Calculated properties

## vapor-phase conversion of Ir(CH2CHCH2)(CO)3 and Al(CH3)3 into Ir(CH3)(CO)3 and Al(CH2CHCH2)(CH3)2 by exchange of ligands
ωB97M-V//ωB97X-D3(BJ) results
remark: not checked against measurements
Gibbs free energy of reaction at 300 °C and 1 bar: 33.1 kJ mol⁻¹
Gibbs free energy of reaction at 400 °C and 1 bar: 30.2 kJ mol⁻¹